Formula; Symmetry; Method; Effective mass of electrons [mₑ]
Na2AlF5; P4/mmm; sX-LDA; 0.61
CuGaHg2STe3; Cm; HSEsol; 0.06
Ti2Pt2GeSi; R3m; r2SCAN meta-GGA; 0.56
Al2B2GaN5; Imm2; revTPSS; 0.41